Simulation summary

a free-standing (011) film of 8 cation layers cut from polar orthorhombic (Pca21) Hf0.5Zr0.5O2, polar axis c, Hf and Zr in alternate planes, with 3 NH3 taken up on each face per 37 Å² cell / r2SCAN on r2SCAN+rVV10 geometries (remark: not checked against measurements; includes the effect of the field from its faces' net charge; the bare film is only metastable; it may have no barrier to the lower form; only metastable) / energy change from the bare film (per NH3 taken up, negative if favorable): -0.975 eV